AuAg (P4/mmm, no. 123) by SCAN (remark: doubtful: it includes the strain energy of another functional's geometry) → ΔH$_{mix}$ from the Fm$\bar{3}$m end members Au and Ag -92.39 meV per atom